DFT results

* cyclo[CH2CH2CH2CHCH2CH2CHCH] adsorbed on Al/Ir-terminated IrAl(110): optB88-vdW//rev-vdW-DF2 (remark: the same calculation in rev-vdW-DF2 missed its lab check) formation energy relative to CH4(g) and H2(g) 6.35 eV
* B at 3.5 atoms per nm² sandwiched between hcp Ru(0001) leads, sequence from the lowest layer up, close-packed atomic rows parallel to each other: PBEsol (remark: the same calculation in r2SCAN missed its lab check; an idealized interface) W_sep (weakest cleavage plane) 5.67 J/m²
* amorphous Si3N4 surface with 4.3 NH2 nm⁻² and 4.3 NH nm⁻², full inhibitor layer of butanoic acid (bound by nPrCOOH + NH2* → C4H7O2* + NH3), supercell area 1.16 nm², surface density 4.3 molecules per nm²: r2SCAN+rVV10 (remark: one patch of a glass that a learned potential made; the slab has a lower form) largest opening diameter after removal of the most weakly bound molecule 3.1 Å, vdW surface coverage fraction 0.94, widest opening diameter 1.7 Å, ⟨z_top⟩ of the adsorbed molecules relative to the surface 4.5 Å
* Cl in place of one Si atom 0.6 Å below the Si-terminated C54-TiSi2(111) surface, axes a < b < c, Cl relaxes off the site: r2SCAN+rVV10 on rescaled rev-vdW-DF2 geometries (remark: the same calculation in rev-vdW-DF2 missed its lab check on pure metals; the clean surface is partly reconstructed) formation energy of substitutional Cl on the Si site relative to HCl(g) − 1/2 H2(g) and Si(s) -0.80 eV, E_seg (vs. equivalent site 4.4 Å deep, negative when this site is preferred) -2.96 eV
* O–I pair (neutral atoms, isolated), lowest-energy state found, with respect to the isolated atoms: scalar-relativistic CCSD(T) (remark: not checked against measurements) interatomic potential at 0.2 Å 7809.7 eV, interatomic potential at 0.25 Å 4814.4 eV, interatomic potential at 0.3 Å 3173.3 eV, interatomic potential at 0.35 Å 2212.8 eV, interatomic potential at 0.4 Å 1595.7 eV, interatomic potential at 0.45 Å 1164.7 eV
* bare Pt(111) surface, one impact of a neutral 14.3 eV Xe atom, angle to normal: 45°, impact parameters: 1.34 Å and 1.03 Å (two top-layer Pt atoms), slab temperature: 0 K, depth origin: topmost host atom, positive downward: r2SCAN molecular dynamics (remark: one trajectory, not a mean) potential energy change at 89.4 fs 4.92 eV, potential energy change at 97 fs 5.84 eV, potential energy change at 131.4 fs 4.58 eV, potential energy change at 173.1 fs 3.68 eV, potential energy change at 213 fs 4.12 eV, potential energy change at 253.1 fs 3.83 eV
* intergranular diffusion of H along the Σ5 (310)[001] symmetrical tilt boundary in fcc Rh: r2SCAN (remark: this method missed its lab check) Arrhenius activation energy for diffusion along [001], including any point-defect formation term 0.16 eV, Arrhenius activation energy for diffusion along [1-30], including any point-defect formation term 0.10 eV, activation energy in the easiest direction minus the bulk value -0.28 eV, segregation-corrected activation energy difference, Qgb + E_seg − Q_bulk (easiest direction) -0.64 eV
* amorphous SiO2 surface bearing 4.1 OH groups per nm², reaction O-H* + Ru(dmpd)2 → O-Ru(dmpd)* + Hdmpd (Ru(dmpd)2 = bis(2,4-dimethylpentadienyl)ruthenium) at a full inhibitor layer of bis(dimethylamino)dimethylsilane (bound by SiMe2(NMe2)2 + H* → SiC4H12N* + C2H7N; 2.1 per nm²), 1.45 nm² surface unit cell: ωB97M-V//r2SCAN+rVV10 (remark: not checked against measurements; from a constrained structure, not a true saddle; one patch of a glass that a learned potential made; the slab has a lower form) transition-state level, with the zero of energy at the separated reactants 0.81 eV, activation barrier from the adsorbed state 1.80 eV, transition-state energy difference between the inhibited and uninhibited surfaces (inhibited − uninhibited, each at its best site) 0.68 eV
* VSi2 [#180], ideal stoichiometry: PBEsol + transition-state theory with r2SCAN vibrations (remark: the same calculation in r2SCAN missed its lab check on diffusion in compounds; leaves out a mechanism that could be faster; a lower path may exist) Arrhenius activation energy of the basal-plane mass-transport diffusion coefficient of complete formula units (not a tracer coefficient) at 300 °C 6.93 eV, log10 of the mass-transport (not tracer) diffusion coefficient of whole formula units in cm²/s at 100 °C in the basal plane -91.5, log10 of the mass-transport (not tracer) diffusion coefficient of whole formula units in cm²/s at 300 °C in the basal plane -58.9, log10 of the mass-transport (not tracer) diffusion coefficient of whole formula units in cm²/s at 400 °C in the basal plane -49.8
* gas-phase dissociative electron attachment e⁻ + GaF3(SMe2) → GaF2(SMe2)⁻ (as loosely held pieces) + F: ωB97M-V//ωB97X-D3(BJ) (remark: not checked against measurements) thermochemical reaction threshold ΔE(0 K) 3.02 eV
* Ge interstitial in a-Al2O3, total charge +2, sample mean over the set of cells: PBEsol on r2SCAN geometries (remark: not checked against measurements; a learned potential made the glass; a lower path may be missing; a saddle is unconfirmed) Em (10 Å, from lowest-energy site) 3.54 eV
* substitutional W on the In site near the amorphous Al2O3/bixbyite In2O3(001) interface, in bixbyite In2O3, 0.9 Å from interface 1: r2SCAN (remark: one site in one model; shallow levels aren't counted) stable charge state across the band gap of bixbyite In2O3 3 e
* TS of the ligand exchange Co(CH2CHCH2)(CO)3(g) + AlCl3(g) → CoCl(CO)3(g) + Al(CH2CHCH2)Cl2(g), step 1 of the 2-step singlet mechanism: ωB97X-V modulus of the imaginary frequency ω‡ 46 1/cm, Hirshfeld charge of the first reactant fragment 0.40 e
* P_S substitution with a neighbouring V_S on the far side of free-standing 1L 2H-MoS2: r2SCAN+rVV10 (remark: a lower bound, as the guest's own compounds aren't counted; not checked against measurements) formation energy of the neutral defect under Mo-rich conditions, with P from black P 2.05 eV, formation energy of the neutral defect under S-rich conditions, with P from black P 4.83 eV
* Al [#225], titanium on the aluminum sublattice at the γus configuration for (111) slip by 1/6[11-2]: PBEsol on r2SCAN geometries (remark: not checked against measurements) segregation energy at the site closest to the fault plane (negative = bound) 0.030 eV
* low-density amorphous InGaZnO4 (5.53 g/cm³), Ga atom (with a share of the trapped electrons; neighbours O at 1.84, 1.84, 1.86 and 1.89 Å; nearest metal Ga at 2.70 Å; 2.25 Å from the defect) at an O vacancy (charge 0; the missing O was bonded to 1 In, 1 Ga and 2 Zn; nearest metals In at 1.9 Å, Zn at 2.0 Å, Zn at 2.2 Å, Ga at 2.3 Å and Zn at 3.6 Å): r2SCAN (remark: not checked against measurements; a learned potential made the glass; with the core hole its sign may differ) initial-state contribution to the Ga 1s binding energy shift from the average over Ga atoms in the defect-free film 0.08 eV, defect-induced initial-state shift in the Ga 1s binding energy of the same atom 0.00 eV
* the gas-phase dissociative ionization e⁻ + nPrCOOH → CH3CH2CH2CO⁺ + OH + 2 e⁻, parent molecule: butyric acid: CCSD(T)//ωB97X-D3(BJ) thermochemical reaction threshold ΔE(0 K) 11.26 eV
* gas-phase reaction TiCl2(OH)2 → TiCl2(OH) + OH: PBE0-D3(BJ) Ti-L bond length in the reactant (L = leaving ligand, bound through O) 1.769 Å, total Mayer-Wiberg bond order to the leaving ligand 1.10, relaxed force constant of the breaking bond 395 N/m, QTAIM charge of the leaving ligand in the reactant -0.53 e, De (frozen fragment geometries) 455 kJ/mol
* amorphous HfO2 surface bearing 6.7 OH groups per nm², reaction O-H* + Ru(EtCp)2 → O-Ru(EtCp)* + EtCpH (Ru(EtCp)2 = bis(ethylcyclopentadienyl)ruthenium) at a full inhibitor layer of acetic acid (bound by AcOH + OH* → C2H3O2* + H2O; 6.7 per nm²), less one molecule per cell,, 1.19 nm² surface unit cell: ωB97M-V//r2SCAN+rVV10 (remark: not checked against measurements; a surface atom is drawn up, over an unknown barrier; one patch of a glass that a learned potential made; other bonds change too) reaction energy from the separated reactants to the adsorbed products 1.53 eV, reaction energy between isolated reactants and isolated products 2.64 eV
* LuRh4B4 [P42/nmc], r2SCAN structure: HSE06 average Fermi velocity 4.67 ×10⁵ m/s
* gaseous CO(OH)2, name: carbonic acid: binary-encounter-Bethe (BEB) theory on Hartree-Fock orbitals with an ωB97M-V threshold (remark: not checked against measurements) total ionization cross section at an incident electron energy of 100 eV 6.02 Å², total ionization cross section at an incident electron energy of 200 eV 5.33 Å², total ionization cross section at an incident electron energy of 500 eV 3.41 Å², total ionization cross section at an incident electron energy of 1000 eV 2.14 Å²
* reaction Mo(N(CH3)2)* → Mo(CH3NCH2)* + H* on Mo(110): optB88-vdW//rev-vdW-DF2 (remark: this method puts whole depositions too far uphill) reaction energy at infinite separation of the adsorbed species -0.63 eV
* ordered Hf0.5Zr0.5O2 [#7], W atom occupying a Hf lattice site adjacent to a H interstitial defect, ordered alloy, ground-state structure in each charge state: DD-r2SCAN (remark: the supercell may bias an open shell's anisotropy; not checked against measurements) lowest diagonal component of the elastic dipole tensor in its principal axes, for charge state -1 and a Fermi level at the valence band edge (positive if it swells the crystal) -1.8 eV, second-largest principal value of the elastic dipole tensor Pij at q = -1 with the Fermi level at the valence band edge (positive sign for expansion) 3.2 eV, maximum eigenvalue of the elastic dipole tensor Pij for q = -1 and EF = E_VBM (positive = expansive) 12.6 eV
* hydroxylated wurtzite ZnO(0001), with 5.6 bridging OH per nm², band of the O-H stretch of OH bonded to three Zn (3 modes per cell) at the reacting site before the step O-H* + MoO2Cl2 → O-MoO2Cl* + HCl, 1.1 nm² cell: rev-vdW-DF2 (remark: not checked against measurements; the slab has an unscreened polarization field) IR band intensity per simulation cell (electric field along the surface normal) 2.5 km/mol